DFT results

Compound; Symmetry; Theory; Result
LaAuSnTe3; P2_1/m; r2SCAN+rVV10; "elastic constant (C11) 51.8 GPa; elastic constant (C12) 28.6 GPa; elastic constant (C13) 35.6 GPa; elastic constant (C22) 82.6 GPa; elastic constant (C23) 28.8 GPa; elastic constant (C33) 56.3 GPa"
Ba3Ga2SnGe; Imm2; r²SCAN; "nearest neighbours (Ga–Ga) 2.45 Å; nearest neighbours (Ga–Ge) 2.64 Å; nearest neighbours (Ga–Sn) 2.72 Å; nearest neighbours (Ba–Ga) 3.46 Å; nearest neighbours (Ba–Sn) 3.56 Å"
Sc2ZnAl2; P4/mbm; r²SCAN; "nearest neighbours (Zn–Al) 2.54 Å; nearest neighbours (Sc–Al) 2.85 Å"
Sr3Ce2HfAs6; C2/m; r2SCAN+rVV10; "electrons per atom (filled shells, As 4p) 4.1; band centre from the valence band top (filled shells, As 4p) -1.57 eV"
La6Ir2Se3S; C2/m; r2SCAN+rVV10; "absorption of a small sphere in water (400 to 700 nm) 7.7 μm²/μm³; absorption of a small sphere in water (700 to 1350 nm) 13 μm²/μm³"
Rb2Sr2UO6; C2/m; HSE; "calculated least direct gap 4.23 eV; calculated band gap with spin-orbit coupling 3.88 eV; calculated least direct gap with spin-orbit coupling 3.88 eV"
C7H14O6P2; C2/c; r2SCAN+rVV10; mean electron mass 1.10 electron masses
CaMgAsI; R-3m; r2SCAN+rVV10 shifted to the HSE06 gap; "refractive index at 589 nm (across c) 2.55; refractive index at 589 nm (along c) 2.52"
AgCuF4; I4/mcm; r2SCAN+U; "electrons per atom (filled shells, Ag 4d) 9.4; band centre from the Fermi level (filled shells, Ag 4d) -1.87 eV; electrons per atom (filled shells, Cu 3d) 9.1; band centre from the Fermi level (filled shells, Cu 3d) -3.36 eV; electrons per atom (filled shells, F 2p) 5.7; band centre from the Fermi level (filled shells, F 2p) -3.44 eV"
Ca2Mg3Pd2; C2/m; r²SCAN; states at the Fermi level 0.49 per eV per atom
Rb2Y2PaTe6; C2/m; r2SCAN+rVV10; "mean Bader charge (Rb) 0.80 e; mean Bader charge (Y) 1.87 e; mean Bader charge (Pa) 1.93 e; mean Bader charge (Te) -1.21 e"
BaMnGaF7; C2/c; r2SCAN+U; "field gradient Vzz (Ba) 4.02 ×10²¹ V/m²; field gradient's asymmetry (Ba) 0.34; quadrupole coupling size (Ba) 23.0 MHz; highest NQR line (Ba) 11.7 MHz; field gradient Vzz (Ga) -2.36 ×10²¹ V/m²; field gradient's asymmetry (Ga) 0.50"